Calculated properties

According to harmonic transition-state theory on rev-vdW-DF2, the decomposition of surface-bound CH$_{3}$CH(CH$_{3}$)OH to surface-bound CH$_{3}$C(CH$_{3}$)OH and H on Ru(0001) with 4.9 coadsorbed C$_{2}$H$_{5}$ per nm² (cell cross-section 1.02 nm^2) (remark: this method missed its lab check on clean surfaces' barriers; the layer has a lower arrangement that the search missed; the search may have missed a lower arrangement of the layer; may be too fast, as any rise to the separated fragments isn't counted) has a base-10 logarithm of the forward reaction rate constant in s⁻¹ at 200 °C of -1.0, a base-10 logarithm of the forward reaction rate constant in s⁻¹ at 300 °C of 1.3, a base-10 logarithm of the forward reaction rate constant in s⁻¹ at 400 °C of 3.0 and a log10(reaction probability per collision from the gas) at 300 °C, site blocking by the layer ignored of -11.1.

According to harmonic transition-state theory on rev-vdW-DF2, the Cu(111) surface reaction Cp → cyclo[CCHCHCHCH] + H (all species adsorbed) (remark: this method missed its lab check on barriers) has a base-10 logarithm of the forward reaction rate constant in s⁻¹ at 200 °C of -5.2, a base-10 logarithm of the forward reaction rate constant in s⁻¹ at 300 °C of -2.1, a base-10 logarithm of the forward reaction rate constant in s⁻¹ at 400 °C of 0.2 and a log10 of the reverse rate constant in s⁻¹ at 300 °C, per site at unit coverages of 7.4.

According to harmonic transition-state theory on optB88-vdW//rev-vdW-DF2, the reaction Rh(cod)(Cp)* → Rh(cyclo[CCHCHCHCH])(cod)* + H* on Rh(211) precovered with 7.9 O per nm² (1.78 nm² cell, cod: 1,5-cyclooctadiene) (remark: the same calculation in rev-vdW-DF2 missed its lab check on clean surfaces' barriers; the surface itself rearranges; the layer rearranges into a higher form than its reference, and a lower one may exist; an adsorbate's ring lies on the surface, and has nearly left its metal; may be too fast, as any rise to the separated fragments isn't counted) has a base-10 logarithm of the forward reaction rate constant in s⁻¹ at 200 °C of 4.1, a base-10 logarithm of the forward reaction rate constant in s⁻¹ at 300 °C of 5.9 and a base-10 logarithm of the forward reaction rate constant in s⁻¹ at 400 °C of 7.1.

According to harmonic transition-state theory on RPBE//rev-vdW-DF2, the reaction Ir(C2H4)2(acac)* + H* → Ir(C2H4)2* + Hacac* on Ir(100) (Hacac: acetylacetone (enol), acac: acetylacetonate) (remark: the saddle is only one stage's, and another may be higher; DFT didn't follow the whole path; an earlier saddle may be higher) has a log10 of the forward reaction rate per site in s⁻¹ at unit coverages and 200 °C of 2.8, a log10 of the forward reaction rate per site in s⁻¹ at unit coverages and 300 °C of 4.6 and a log10 of the forward reaction rate per site in s⁻¹ at unit coverages and 400 °C of 5.9.

According to harmonic transition-state theory on optB88-vdW//rev-vdW-DF2, the reaction CN* → C* + N* on Al/Cu-terminated η2-CuAl(001) (axes b < c < a) (remark: the same calculation in rev-vdW-DF2 missed its lab check on barriers) has a base-10 logarithm of the forward reaction rate constant in s⁻¹ at 200 °C of -16.4, a base-10 logarithm of the forward reaction rate constant in s⁻¹ at 300 °C of -11.4, a base-10 logarithm of the forward reaction rate constant in s⁻¹ at 400 °C of -7.9 and a log10 of the reverse rate constant in s⁻¹ at 300 °C, per site at unit coverages of -3.6.

At the harmonic transition-state theory on r2SCAN+rVV10//rev-vdW-DF2 level, HCO* dissociation to CH* + O* over Si-terminated HfSi(210) (lattice constants b < c < a) (remark: the same calculation in rev-vdW-DF2 missed its lab check on barriers) shows a base-10 logarithm of the forward reaction rate constant in s⁻¹ at 200 °C of 5.2, a base-10 logarithm of the forward reaction rate constant in s⁻¹ at 300 °C of 6.6, a base-10 logarithm of the forward reaction rate constant in s⁻¹ at 400 °C of 7.6 and a log10 of the reverse rate constant in s⁻¹ at 300 °C, per site at unit coverages of -8.7.

At the harmonic transition-state theory on rev-vdW-DF2 level, the dissociation of adsorbed MoCl$_{5}$ into adsorbed MoCl$_{4}$ and Cl on Si-precovered Mo(321) (5.4 Si atoms per nm²) (cell cross-section 1.11 nm^2) (remark: this method missed its lab check on clean surfaces' barriers; an adsorbed state may be short-lived; it may split as it lands; may be too fast, as any rise to the separated fragments isn't counted) shows a base-10 logarithm of the forward reaction rate constant in s⁻¹ at 200 °C of 12.2, a base-10 logarithm of the forward reaction rate constant in s⁻¹ at 300 °C of 12.2 and a base-10 logarithm of the forward reaction rate constant in s⁻¹ at 400 °C of 12.3.

According to harmonic transition-state theory on rev-vdW-DF2, the reaction Ni(tmeda)Cl* + Al(C2H5)3Cl* → Ni(tmeda)(C2H5)Cl* + Al(C2H5)2Cl* on Al-terminated NiAl(100) (tmeda: tetramethylethylenediamine) (remark: this method missed its lab check on barriers; close to its periodic image, so may depend on the cell's size; a much lower path may exist; only an estimate, as no saddle converged; further bonds break past the saddle) has a log10 of the forward reaction rate per site in s⁻¹ at unit coverages and 200 °C of -17.6, a log10 of the forward reaction rate per site in s⁻¹ at unit coverages and 300 °C of -12.6 and a log10 of the forward reaction rate per site in s⁻¹ at unit coverages and 400 °C of -9.1.

According to harmonic transition-state theory on r2SCAN+rVV10//rev-vdW-DF2, SiH$_{3}$Cl* → SiH$_{3}$* + Cl* over Si-terminated tetragonal MoSi$_{2}$(112) in the presence of 2.4 (CH$_{3}$)$_{3}$CN per nm² (cell cross-section 1.65 nm^2) (remark: the same calculation in rev-vdW-DF2 missed its lab check on clean surfaces' barriers; the barrier may be too low, as DFT didn't follow the whole path) has a base-10 logarithm of the forward reaction rate constant in s⁻¹ at 200 °C of -0.7, a base-10 logarithm of the forward reaction rate constant in s⁻¹ at 300 °C of 1.6, a base-10 logarithm of the forward reaction rate constant in s⁻¹ at 400 °C of 3.3, a log10 of the reverse rate constant in s⁻¹ at 300 °C, per site at unit coverages of -5.1 and a log10(reaction probability per collision from the gas) at 300 °C, site blocking by the layer ignored of -10.8.

At the harmonic transition-state theory on r2SCAN+rVV10//rev-vdW-DF2 level, Al(CH$_{3}$)$_{2}$Cl* dissociation to Al(CH$_{3}$)Cl* + CH$_{3}$* on the Al termination of θ-CuAl$_{2}$(001) at a precoverage of 8.2 Cl atoms nm⁻² (cell cross-section 1.46 nm^2) (remark: the same calculation in rev-vdW-DF2 missed its lab check on clean surfaces' barriers; the surface itself rearranges; the layer rearranges into a higher form than its reference, and a lower one may exist; only an estimate, as no saddle converged; may be too fast, as any rise to the separated fragments isn't counted) shows a base-10 logarithm of the forward reaction rate constant in s⁻¹ at 200 °C of -9.6, a base-10 logarithm of the forward reaction rate constant in s⁻¹ at 300 °C of -6.3, a base-10 logarithm of the forward reaction rate constant in s⁻¹ at 400 °C of -4.0 and a log10(reaction probability per collision from the gas) at 300 °C, site blocking by the layer ignored of -19.7.

According to harmonic transition-state theory on rev-vdW-DF2, the reaction Al(CH3CH(CH2)CH3)Cl2* → Al(CH3CH(CH2)CH3)Cl* + Cl* on Al-terminated D023-ZrAl3(110) (remark: this method missed its lab check on barriers) has a base-10 logarithm of the forward reaction rate constant in s⁻¹ at 200 °C of 11.6, a base-10 logarithm of the forward reaction rate constant in s⁻¹ at 300 °C of 11.8, a base-10 logarithm of the forward reaction rate constant in s⁻¹ at 400 °C of 12.0, a log10 of the reverse rate constant in s⁻¹ at 300 °C, per site at unit coverages of 11.2 and a log10 γ at 300 °C, γ = reaction probability per gas-surface collision of 0.0.

At the harmonic transition-state theory on r2SCAN+rVV10//rev-vdW-DF2 level, hydrogen transfer from cyclo[CH$_{2}$CH$_{2}$CH$_{2}$CH$_{2}$CH]* to the mixed Si–Ti-terminated C54-TiSi$_{2}$(131) surface (axes a < b < c), giving cyclo[CH$_{2}$CH$_{2}$CH$_{2}$CHCH]* + H* (remark: the same calculation in rev-vdW-DF2 missed its lab check on barriers) shows a base-10 logarithm of the forward reaction rate constant in s⁻¹ at 200 °C of 6.8, a base-10 logarithm of the forward reaction rate constant in s⁻¹ at 300 °C of 8.2, a base-10 logarithm of the forward reaction rate constant in s⁻¹ at 400 °C of 9.1 and a log10 of the reverse rate constant in s⁻¹ at 300 °C, per site at unit coverages of 9.4.